{"formula": "Ga3B2P3Sb2", "sg": "R3m", "case": "(11-20) surface, 5.6 Å film", "xc": "hybrid DFT (HSE06)", "remark": "doubtful: it includes the strain energy of another functional's geometry", "surface energy σ [J/m²]": 0.55}
{"formula": "LaSc2Ga4", "sg": "Immm", "case": "(010) surface, 8.3 Å film", "xc": "r2SCAN+SOC", "remark": "doubtful: it includes the strain energy of another functional's geometry", "surface energy σ [J/m²]": 1.45}
{"formula": "zircon-type holmium chromate(100) surface", "case": "10.7 Å film", "xc": "DFT (PBEsol)", "remark": "doubtful", "surface energy σ [J/m²]": 0.40}
{"formula": "La₅Ir₂(001) surface", "sg": "C2/c, no. 15", "case": "10.9 Å film", "xc": "DFT (PBEsol)", "surface energy σ [J/m²]": 1.03}
{"formula": "RbKCdO₂(110) surface", "sg": "I4mm, no. 107", "case": "8.5 Å film", "xc": "DFT (PBEsol)", "surface energy σ [J/m²]": 0.17}
{"formula": "Hf2Zr3Rh3", "sg": "Immm", "case": "(010) surface, 11.7 Å film", "xc": "SevenNet-0 (machine-learned potential)", "surface energy σ [J/m²]": 1.32}
{"formula": "LaYRuCu(110) surface", "sg": "F-43m, no. 216", "case": "12.2 Å film", "xc": "HSEsol+SOC", "remark": "doubtful: it includes the strain energy of another functional's geometry", "surface energy σ [J/m²]": 1.09}
{"formula": "Rh₄Pt₅Zn(101) surface", "sg": "P4/mmm, no. 123", "case": "10.8 Å film", "xc": "HISS", "remark": "doubtful: it includes the strain energy of another functional's geometry", "surface energy σ [J/m²]": 2.17}
{"formula": "Hf₂TiN₂(001) surface", "sg": "C2/m, no. 12", "case": "16.9 Å film", "xc": "PET-OMat-S (machine-learned potential)", "surface energy σ [J/m²]": 2.02}
{"formula": "NbAu2Ag", "sg": "P4/mmm", "case": "(110) surface, 8.1 Å film", "xc": "DFT (PBEsol)", "surface energy σ [J/m²]": 1.66}
{"formula": "In₅N₂P₃(010) surface", "sg": "Cm, no. 8", "case": "3.9 Å film", "xc": "SevenNet-l3i5 (machine-learned potential)", "surface energy σ [J/m²]": 0.47}
{"formula": "Ba₂PdPH(100) surface", "sg": "P2₁/m, no. 11", "case": "13.0 Å film", "xc": "AM05", "surface energy σ [J/m²]": 0.27}
{"formula": "CaMg₅Ag₂(010) surface", "sg": "Immm, no. 71", "case": "13.0 Å film", "xc": "mBEEF", "remark": "doubtful: it includes the strain energy of another functional's geometry", "surface energy σ [J/m²]": 0.80}
{"formula": "Cu2InSe2S", "sg": "Cc", "case": "(010) surface, 11.7 Å film", "xc": "HSE12s", "remark": "doubtful: it includes the strain energy of another functional's geometry", "surface energy σ [J/m²]": 0.47}
{"formula": "potassium trifluoroargentate(II) (KAgF₃)", "sg": "Pnma, no. 62", "case": "(100) slab, 12.3 Å film", "xc": "DFT (r2SCAN)", "surface energy σ [J/m²]": 0.31}
{"formula": "LaScTiIr₂(100) surface", "sg": "I-4m2, no. 119", "case": "6.4 Å film", "xc": "optB86b-vdW", "remark": "doubtful: it includes the strain energy of another functional's geometry", "surface energy σ [J/m²]": 1.66}